Computed values

compound & space group & method & calculated E_onset − E_g [eV] & energy at which direct absorption first reaches 10 per micrometre [eV] & direct-transition absorption coefficient α(589 nm) [per μm] & ideal solar conversion efficiency of a 0.5 micron thick PV cell without phonon-assisted absorption [%] \\
\hline
monoclinic CuPO4 & C2/c, no. 15 & r2SCAN shifted to the HSE06 gap & 0.25 & 2.81 & 0.00 & 13.1 \\